| crystal | space group | case | theory | remark | result |
|---|---|---|---|---|---|
| (110)-oriented tetragonal ordered Ba0.5Ca0.5Au surface | No. 123 | 5.3 Å thin film | r²SCAN+D4 | - | work function 2.4 eV |
| NiGa2Al | P21/m | neutral Al vacancy, 24-atom cell, from the pure elements | r²SCAN | doubtful: it includes the strain energy of another functional's geometry | formation energy 0.9 eV |
| SrLaIn intermetallic | - | (10-10) film, ~10 Å thick, outermost La replaced by Nd | PBEsol | - | mean distance to the nearest neighbour 3.298 Å; height between the outermost atoms 8.345 Å; distance from a replaced site to the nearest atom of the rest of the film 3.267 Å |
| NaLi3PtO4 | Cm | - | HSE06 | - | formation energy -1.3 eV per atom |
| monoclinic FeCo6Ni2 intermetallic | No. 12 | - | MACE-MPA-0 (machine-learned potential) | - | shear modulus (Hill average) 92.09 GPa; Young's modulus (Hill average) 237.0 GPa; highest zone-centre vibration of the computed cell 241.0 cm⁻¹; Poisson's ratio (Hill average) 0.287; longitudinal speed of sound in a polycrystal 5.921 km/s; transverse speed of sound in a polycrystal 3.237 km/s |
| monoclinic Zr2NbSe6 (zirconium niobium selenide) | No. 12 | sheet, 2L | rVV10 | - | calculated band gap 0.0 eV |
| orthorhombic Ni2Pd4Ge2Si | No. 38 | - | r²SCAN | - | density of states within about 0.4 eV of the Fermi level 0.268 states/eV per atom |
| wolframite nickel tungstate | - | - | PBEsol+DMFT | not the ground state | largest lasting moment of a d shell in the paramagnet 1.852 μB; largest instantaneous moment of a d shell 1.896 μB |
| PdCu | R-3m | (11-20) surface, 9.4 Å film | HSE06 | - | work function 4.6 eV |
| (11-20)-oriented hexagonal Hf2CBi surface | No. 194 | 3.4 Å thin film | r²SCAN | - | density of states within about 0.2 eV of the Fermi level 0.332 states/eV per atom |
| MnFeCo2Ni4 | P-4m2 | - | PBEsol | - | density of states within about 0.4 eV of the Fermi level 1.098 states/eV per atom; spin polarisation near the Fermi level -4.95 %; largest spin moment on one atom 2.850 μB |
| L12 Fe3Ge | - | silicon atom occupying a germanium lattice site, Si doping level: 25% | LDA | - | density of states within about 0.4 eV of the Fermi level 0.938 states/eV per atom; spin polarisation near the Fermi level -55.11 %; net spin moment of the cell 25.5 μB; largest spin moment on one atom 2.209 μB |
| Co3Si2 | P-3m1 | Sb substituting for Si, 1 in 12 | r²SCAN+SOC | - | density of states within about 0.4 eV of the Fermi level 0.381 states/eV per atom |
| (111)-oriented L12 Pd3Mn surface | No. 221 | 8.9 Å thin film | r²SCAN | doubtful: it includes the strain energy of another functional's geometry | surface energy 1.5 J/m² |
| tetragonal ordered In0.8Al0.2Sb | No. 82 | titanium atom occupying an aluminum lattice site, site fraction 1/4 | HSE06 | doubtful: it includes the strain energy of another functional's geometry | substitution energy 1.1 eV |
| MgNbIrNi | F-43m | Ag substituting for Ir, 1 in 8 | HSE06 | - | density of states within about 0.4 eV of the Fermi level 0.581 states/eV per atom |
| Sb2S3 (antimony trisulfide) | - | neutral vacant sulfur site (site 2 of 3) in a sheet, 30-site supercell | SOGGA | - | electron affinity 3.9 eV |
| Cs2Ba3Cu2Sb2S10 | P-1 | Ge substituting for Sb, 1 in 4 | PBEsol | doubtful: the moment doesn't fit the electron count, so bands are partly filled on this k-mesh | net spin moment of the cell 0.844 μB; largest spin moment on one atom 0.102 μB |
| MnAl2 | Fddd | - | HSE06 | - | density of states within about 0.2 eV of the Fermi level 0.400 states/eV per atom; spin polarisation near the Fermi level -49.48 %; largest spin moment on one atom 3.129 μB |
| trigonal Sr2MgS3 (strontium magnesium sulfide) | No. 164 | neutral vacant magnesium site, 24-site supercell | r²SCAN | - | mean outward shift of the defect site's first shell of neighbours 0.121 Å; largest shift of a host atom 0.144 Å |
| trigonal HfTaGaC (hafnium tantalum gallium carbide) | No. 164 | (11-20) surface plane, 7.9 Å thin film | HSE06 | - | work function 3.4 eV |
| Ca2Rh2Zn | C2/c | - | PBEsol | - | density of states within about 0.2 eV of the Fermi level 0.688 states/eV per atom; shear modulus (Hill average) 27.38 GPa; Young's modulus (Hill average) 73.30 GPa; Poisson's ratio (Hill average) 0.339; longitudinal speed of sound in a polycrystal 4.371 km/s; transverse speed of sound in a polycrystal 2.159 km/s |
| orthorhombic Ca2Cu4PtGe3 (calcium copper platinum germanide) | No. 21 | - | r²SCAN | - | density of states within about 0.4 eV of the Fermi level 0.368 states/eV per atom |
| monoclinic Sc5In2N7 (scandium indium nitride) | No. 12 | magnesium atom occupying a scandium lattice site (site 1 of 3), site fraction 1/10 | r²SCAN | - | calculated widest gap near the Fermi level 1.359 eV; calculated gap between filled and empty levels 0.000 eV |